- tetragonal Cs2HgSnTe4 [I-42m]: r2SCAN+rVV10 incompressibility 19 GPa
- Si11As7 [P2/m], (001) surface: DFT (r2SCAN) surface formation energy 0.40 J m-2
- rhombohedral MgZr(BO3)2 [R-3]: a fit to the RPA's screening (on r2SCAN's bands) screening wave vector 1.47 Å⁻¹
- cubic PrOs4P12 [Im-3]: r2SCAN, from the Fermi surface average unscreened plasma frequency 1.69 eV
- Cu2CdP8 [P21/c], temperature: 300, bands: hse06, carriers: holes, doping: 19: AMSET without the carriers' screening of phonons (r2SCAN's bands fitted to HSE06's, with spin-orbit coupling) AMSET thermopower at 300 K for 10¹⁹ cm⁻³ hole doping 273 μV/K, peak thermoelectric power factor (PF) for holes calculated with AMSET at 300 K 12.9 μW/(cm K²), p-type PF_max (AMSET, best axis, 300 K) 17.9 μW/(cm K²), AMSET p-type PF_best/PF_worst at 300 K and the optimal doping for the best axis 2.2, ZT_max (p-type, T = 300 K, κ_ph assumed) 0.26
- orthorhombic silver metasilicate [P212121]: HSE06 with spin-orbit coupling, on the junction's k-mesh computed band gap of the junction material with spin-orbit coupling 2.01 eV
- CsTmCoS3 [Cmcm]: hybrid DFT (HSE06) (remark: 4f levels left out) computed energy band gap 2.50 eV
- Pb4Bi3 [P63/m], (11-21) surface: r2SCAN+rVV10 surface formation energy 0.47 J m-2
- tetragonal TlNi4O8 [I4/m]: DFT (r2SCAN) maximum magnetic moment on an individual atom 0.31 μ_B, μ_0M_s 0.09 T, modulus of the electron spin polarization P(E_F) 100 %, energy of the lowest non-ferromagnetic order relative to the ferromagnetic state 7 meV per magnetic atom
- L12 scandium trialuminide(221) [Pm-3m]: DFT (r2SCAN) work function Φ 4.04 eV
- tetragonal Li2Cu9NiGa4S16 [I-42m], wavelength: 555, thickness: 200: DFT (r2SCAN) 555 nm reflectivity contrast between light polarizations 4 points
- In2Te [P4/nmm], (101) surface: r2SCAN+rVV10 (remark: perhaps lowered by a distortion) surface formation energy 0.35 J m-2
- trigonal LaCuZnP2 [P3m1]: DFT (r2SCAN) ρ 5.66 g/cm³, energy relative to the most stable decomposition products -32 meV/atom, cohesive energy E_c 4.13 eV atom⁻¹
- hexagonal ReRuB4(10-10) [P-6m2]: DFT (r2SCAN) surface formation energy 2.97 J m-2
- orthorhombic DyScSe3(121) [Pnma]: r2SCAN+rVV10 surface formation energy 0.78 J m-2
- hexagonal W2IrN [P-6m2]: a learned potential, on a structure that the potential relaxed and DFT didn't mean atomic volume of the structure optimised with a machine-learned potential and not with DFT 12.44 A^3/atom, E_f (MLIP energy and geometry, not DFT-relaxed) -0.295 eV atom⁻¹, energy relative to competing phases from a machine-learning potential, on a geometry optimized with the potential but not with DFT 31 meV/atom
- monoclinic TlBiP2Se6 [P21]: r2SCAN, static, by perturbation theory static Kurtz–Perry effective NLO coefficient d_KP 45.50 pm/V, max. static d_eff (all polarizations parallel) 102.63 pm/V
- monoclinic PbInSeI [P21/m]: r2SCAN+rVV10 volume 32.5 A^3/atom
- hexagonal calcium metaborate [P6/mcc]: DFT (r2SCAN) ρ 1.12 g/cm³, energy relative to the most stable decomposition products 195 meV/atom, cohesive energy E_c 6.43 eV atom⁻¹; vs lab value: CaB2O4 (calciborite, Pccn): density 2.88 g/cm³ (directly measured, natural mineral)
- hexagonal Ba5Bi3 [P63/mcm]: hybrid DFT (HSE06) computed E_g^dir 0.20 eV
- orthorhombic Fe2Cr3O12 [Pbcn]: Boltzmann equation in r2SCAN+U (remark: without scattering by spins) ratio of maximum to minimum directional lattice thermal conductivity at 300 K from the Boltzmann transport equation with r2SCAN+U 1.40, r2SCAN+U BTE phonon thermal conductivity κ_ph in the direction of poorest heat conduction at 300 K 2.85 W/m-K, κ_l,avg at T = 300 K from r²SCAN+U 3.33 W/m-K
- Cr2AlB2 MAB phase: DFT (PBEsol) formation energy -0.51 eV atom⁻¹
- InBr3 [P-3]: DFT (r2SCAN) formation energy -0.99 eV atom⁻¹; vs lab value: InBr3 (C2/m): formation enthalpy -428.9 kJ/mol, or -1.111 eV/atom (298 K)
- monoclinic trilithium tantalate [P2/c]: HSE06, on the structure from r2SCAN optical dielectric constant ε_∞ calculated with HSE06 3.47
- hexagonal KNbS2 [P63/mmc]: DFT (r2SCAN) formation energy -1.39 eV atom⁻¹
- hexagonal Ti3Co3BeB2(21-31) [P-62m], no spin: DFT (PBEsol) surface formation energy 3.23 J m-2
- Zn2Sn2AsP3 [C2]: hybrid DFT (HSE06) formation energy -0.26 eV atom⁻¹
- hexagonal ScIn2Ga3O9 [P63cm]: DFT (r2SCAN) formation energy -2.29 eV atom⁻¹
- orthorhombic NaB12N12(N3) [Amm2]: r2SCAN+rVV10 computed energy band gap 4.01 eV
- cubic TiAuGa [F-43m]: DFT (r2SCAN) formation energy -0.47 eV atom⁻¹
- orthorhombic MgAl2SiAs4 [Pmc21]: DFT (r2SCAN) incompressibility 71 GPa
- orthorhombic PdGeSe [Pca21]: r2SCAN+rVV10 volume 18.5 A^3/atom